Simulation summary

Formula & Symmetry & lab value & Functional & Cohesive energy by AFQMC [eV per atom] & Share of the cohesive energy that comes from correlation [%] \\
\hline
Be2CaP2 & P-3m1 & - & AFQMC on cohesion (with the RPA's size correction) & 4.05 & 36 \\
sodium hydrogen difluoride (NaHF2) & R-3m & - & AFQMC on cohesion (with the RPA's size correction) & 3.73 & 30 \\
CaTi2O4-type magnesium aluminum oxide & - & MgAl2O4 (Fd-3m): cohesive energy 6.101 eV per atom & AFQMC on cohesion (with the RPA's size correction) & 6.03 & 30 \\
BeLiN & P2_1/c & - & AFQMC on cohesion (with the RPA's size correction) & 4.33 & 33 \\
CsCl-type SrTe & Pm-3m & SrTe (Fm-3m): cohesive energy 660 kJ/mol (heats of formation) & AFQMC on cohesion (with the RPA's size correction) & 3.76 & 34 \\
LiCaAlAs2 & P3m1 & - & AFQMC on cohesion (with the RPA's size correction) & 3.56 & 41 \\
CdGeN2 & I-42d & - & AFQMC on cohesion (with the RPA's size correction) & 3.82 & 56 \\
NaAgF4 & C2/m & - & AFQMC on cohesion (with the RPA's size correction) & 2.94 & 48 \\
CsCl-type rubidium fluoride & - & RbF (NaCl structure, Fm-3m): cohesive energy 3.8 eV per atom & AFQMC on cohesion (with the RPA's size correction) & 3.69 & 34 \\
Si3As4 & P-43m & - & AFQMC on cohesion (with the RPA's size correction) & 3.74 & 55 \\
Al2SiO2N2 & P2_1/m & - & AFQMC on cohesion (with the RPA's size correction) & 6.14 & 32 \\
TeSeO4 & P2_1 & - & AFQMC on cohesion (with the RPA's size correction) & 3.53 & 71 \\
CuAgCl2 & P3m1 & - & AFQMC on cohesion (with the RPA's size correction) & 2.91 & 41 \\
NaLi2N & P63/mmc & - & AFQMC on cohesion (with the RPA's size correction) & 2.40 & 62 \\
antimony(V) oxide (Sb2O5) & C2/c & cohesive energy 4.2 eV per atom & AFQMC on cohesion (with the RPA's size correction) & 4.13 & 58 \\
sodium diselenide (Na2Se2) & P6_3/mmc & - & AFQMC on cohesion (with the RPA's size correction) & 2.83 & 40 \\
H3OF & Pnma & - & AFQMC on cohesion (with the RPA's size correction) & 3.47 & 35 \\
Be2SiON2 & I-4m2 & - & AFQMC on cohesion (with the RPA's size correction) & 5.95 & 30 \\
AlNaK2H6 & Fm-3m & - & AFQMC on cohesion (with the RPA's size correction) & 2.40 & 29 \\
Na3AlH6 & Fm-3m & - & AFQMC on cohesion (with the RPA's size correction) & 2.34 & 28 \\